Simulation summary

rev-vdW-DF2 gives the band of the S-H stretch of SH bonded to Zn (mixed with the free S-H stretch of hydrogen-bonded SH2 bonded to Zn; one mode per cell) on zincblende ZnS(110) surface with one H$_2$S adsorbed per surface Zn atom and 1/3 of the molecules dissociated to SH + H (A$_{cell}$ = 1.2 nm²) a harm. freq. of 2544 cm⁻¹.
HSE06 on r2SCAN geometries gives an O atom (bonded to 2 Ga and 1 Zn; 3.09 Å from the defect) at interstitial H (charge -1; as H on metal; nearest metals Ga at 1.6 Å, Ga at 2.4 Å, Zn at 3.0 Å, Zn at 3.2 Å and Zn at 3.3 Å) in gallium zinc oxide (amorphous, 1 Ga per 2 Zn) (remark: such values missed their lab check; a learned potential made the glass; usually not the lowest form at this charge; includes a lasting rearrangement of the glass) a ¹⁷O quadrupolar coupling constant C_Q of 5.99 MHz.